Simulation summary

With DFT (r2SCAN), we obtain for an interfacial N dangling bond backed by three Ga, with F added, in SiO2 on the polar faces of Al0.25Ga0.75N (in the Al0.25Ga0.75N, 1.1 Å away from interface 2 with SiO2, nitrogen face (000-1)) (remark: one site in one model; a lower structure may be missing; the passivant doesn't stay bonded at the defect; the defect moves or rebonds away from this site; a nearby site is lower; a lower state of another sort isn't counted; the same calculation in HSE06 missed its lab check) a (0/-1) charge transition level above the VBM of Al0.25Ga0.75N of 0.70 eV.